MgHfNbC [No. 10] / HSE06 / N(E) within ~0.2 eV of EF: 0.473 states/eV per atom / Voigt–Reuss–Hill shear modulus: 62.80 GPa / Young's modulus (Voigt–Reuss–Hill average): 156.5 GPa / Voigt-Reuss-Hill Poisson ratio ν_VRH: 0.246 / vL (polycrystal): 4.968 km/s / transverse elastic wave velocity in the polycrystal: 2.883 km/s
TaRu3 [Pm-3m] / r2SCAN+SOC / N(E) within ~0.2 eV of EF: 1.055 states/eV per atom / average vF: 4.988 10⁵ m/s
TiPt2S2Se4 [P-3m1], -2% biaxial strain in the (0001) plane / rev-vdW-DF2 / N(E) within ~0.2 eV of EF: 0.303 states/eV per atom / E_strain: 7.775 meV per atom / mean in-plane stress σ∥ (positive = tensile): -2.929 GPa
ordered Hf₂In₀.₅Ga₀.₅ [No. 65], +2.4% uniaxial deformation along [010], cell otherwise fixed / r²SCAN / N(E) within ~0.2 eV of EF: 0.363 states/eV per atom / E_strain: 4.881 meV per atom / uniaxial stress (tension positive): 3.072 GPa
Fe₂PdPt₆ [No. 12] / PBEsol / N(E) within ~0.2 eV of EF: 1.007 states/eV per atom / spin polarization near EF: -10.91 % / maximum site-projected spin moment: 3.165 μB
Mg₄Ni₃In [No. 123], cell parameters taken from Mg₄Pd₃In / r²SCAN / N(E) within ~0.2 eV of EF: 0.534 states/eV per atom
alpha-WB, +1.5% strain applied along the [100] axis / PBEsol / N(E) within ~0.2 eV of EF: 0.298 states/eV per atom / E_strain: 2.865 meV per atom / uniaxial stress (tension positive): 6.134 GPa
Bi₅As₄Te [No. 71] / vdW-DF / N(E) within ~0.2 eV of EF: 0.371 states/eV per atom
Cu₄Al [No. 87] / r²SCAN / N(E) within ~0.2 eV of EF: 0.280 states/eV per atom
Mn₂Ge [No. 194], -3% uniaxial deformation along [0001], cell otherwise fixed / PBEsol / N(E) within ~0.2 eV of EF: 1.005 states/eV per atom / spin polarization near EF: -12.49 % / maximum site-projected spin moment: 1.895 μB / E_strain: 12.77 meV per atom / uniaxial stress (tension positive): -10.56 GPa
TiRu₃ [No. 139], cell parameters taken from TiAl₃ / r²SCAN / N(E) within ~0.2 eV of EF: 1.283 states/eV per atom / average vF: 3.026 10⁵ m/s / Voigt–Reuss–Hill shear modulus: 60.56 GPa / Young's modulus (Voigt–Reuss–Hill average): 160.9 GPa / C11: 226.5 GPa / C12: 188.7 GPa
KRuO3 [Pm-3m] / HSE06 / N(E) within ~0.2 eV of EF: 0.581 states/eV per atom / Voigt–Reuss–Hill shear modulus: 93.16 GPa / Young's modulus (Voigt–Reuss–Hill average): 242.3 GPa / C11: 299.9 GPa / C12: 153.4 GPa / C44: 109.4 GPa
InGaNAs [No. 8] / r²SCAN / N(E) within ~0.2 eV of EF: 0.058 states/eV per atom
Nb₆FeRu [No. 200] / BEEF-vdW / N(E) within ~0.2 eV of EF: 0.793 states/eV per atom / Voigt–Reuss–Hill shear modulus: 71.98 GPa / Young's modulus (Voigt–Reuss–Hill average): 192.6 GPa / C11: 356.9 GPa / C12: 118.8 GPa / C44: 50.77 GPa
GePb₃ [No. 59] / HSE06 / N(E) within ~0.2 eV of EF: 0.178 states/eV per atom
LaFeSi₃ [No. 107] / SCAN / N(E) within ~0.2 eV of EF: 0.436 states/eV per atom